r2SCAN gives orthorhombic MnCoB3 [Cmcm] a D_calc of 6.31 g/cm^3, an energy relative to the most stable decomposition products of 28 meV atom⁻¹, a cohesion energy of 5.60 eV atom⁻¹ and a DOS at EF of 0.30 per eV per atom.